First-principles data

monoclinic zirconium oxide (P21/c), pair made of a N substitutional on O and a Si substitutional on Zr (N_O–Si_Zr), charge 0, spin 1/2, on the O site with 4 Zr at a mean 2.21 Å, about C1 symmetry, nucleus: Zr with 6 O at 2.03 to 2.26 Å and 1 N at 2.46 Å, 2.46 Å from the atom with the most spin / r²SCAN on HSE06 geometries (remark: this charge is never the stable one; the isotropic part lacks core polarization; in a test radical the isotropic part was over 25% off the all-electron value) / axial ⁹¹Zr hyperfine coupling b (A∥ = a + 2b) -3.05 MHz
HfZrO4 (Pc), Rh on Hf's site, polar orthorhombic phase, Hf and Zr in alternate (001) planes, charge +1, spin 1, about C1 symmetry, nucleus: Zr with 7 O at 2.06 to 2.28 Å, 3.64 Å from the atom with the most spin / PBEsol on HSE06 geometries (remark: hardly checked against measurements for such a metal; the isotropic part lacks core polarization) / axial ⁹¹Zr hyperfine coupling b (A∥ = a + 2b) -1.20 MHz